Compound, Symmetry, Method, Isotropic Eliashberg Tc (r2SCAN) [K], observed
NdBi₂, Cmce, isotropic Eliashberg theory in r²SCAN, 0.0, -
Zr₃Nb₂Os₃, P6₃/mcm, isotropic Eliashberg theory in r²SCAN, 3.1, -
Ti₂InC, P6₃/mmc, isotropic Eliashberg theory in r²SCAN, 0.0, superconducting temperature = 3.1 K
Cu3Ti-type Cu₃Sn, -, isotropic Eliashberg theory in r²SCAN, 0.0, Cu3Sn (phase not stated): superconducting temperature = 1.31 K
Pd₃Te₄, Fd3̄m, isotropic Eliashberg theory in r²SCAN, 0.4, Pd1.5Te2 (alloy): superconducting temperature = 2.21 K
RaAu, Pnma, isotropic Eliashberg theory in r²SCAN, 0.0, -
LiTa4C4, I4/m, isotropic Eliashberg theory in r²SCAN, 1.0, -
Ti₃P₂Se, P6₃/mmc, isotropic Eliashberg theory in r²SCAN, 0.0, -
palladium ditelluride, Pnnm, isotropic Eliashberg theory in r²SCAN, 1.3, "PdTe2 (C6, P-3m1): superconducting temperature = 1.69 K"
Li2Sc2MgTi2B12, R3m, isotropic Eliashberg theory in r²SCAN, 0.4, -